Crystal; Space group; System; Functional; Remark; Result; observed
PdPTe; No. 8; ε_[100] = +2%, uniaxial; PBE+SOC; doubtful: the run may have ended in a false, metastable or unconverged electronic or spin state; calculated band gap 0.0 eV; -
InGa2Sb2As; Cm; -; DFT-PBEsol; -; average volume per atom 28 Å3/atom; -
Zn₂Na₂CSe; No. 99; ε_[110] = +3%, uniaxial; PBE+D3(BJ); -; average volume per atom 17 Å3/atom; -
MoTa; No. 65; (100) biaxial strain, ε = +0.75%; EAM (force field); -; average volume per atom 17 Å3/atom; -
AlBiSc₂O₆; No. 187; -; mBJ; doubtful; electron effective mass 2.80 m_0; -
zinc-blende SiGe; F-43m; -1.2% biaxial strain in the (110) plane; DFT (LDA); -; "strain energy 3.771 meV per atom; half-trace of the in-plane stress tensor (compression negative) -2.472 GPa"; -
InGaTe2; I222; -1% biaxial strain in the (010) plane; DFT-PBE; -; "unit cell dimension a 6.936 Å; lattice parameter b 8.465 Å; c-axis lattice parameter 8.405 Å; D_calc 5.919 g/cm3; average distance from each atom to its closest neighbor 2.905 Å; minimum first-shell distance around Ga 2.692 Å"; -
hexagonal diamond elemental silicon; -; -; GW (G0W0@PBE); -; calculated E_g (direct) 1.640 eV; Si (Fd-3m): smallest direct gap = 3.4 eV (298 K, at Γ)